When a sheet of W2Mo2Se7Te (space group Pm) (2 layers) is calculated with HSEsol (remark: doubtful), the IP is 5.6 eV.